Simulation summary

r2SCAN run on a-InGaZnO4, Zn atom (bonded to 4 O; to 5 O without the defect; 2.92 Å from the defect) at interstitial H (charge +1; as a hydroxyl; nearest metals Zn at 2.4 Å, Zn at 2.5 Å, Zn at 2.6 Å, In at 2.7 Å and Zn at 2.9 Å) (remark: not checked against measurements; a learned potential made the glass; includes a lasting rearrangement of the glass; without the cell's charged background, about 0.2 eV higher per unit of positive charge; with the core hole its sign may differ) finished: initial-state ΔBE(Zn 1s) vs. the Zn mean in the defect-free film = 0.50 eV, initial-state zinc 1s core-electron binding energy minus that of the same atom without the defect = 0.23 eV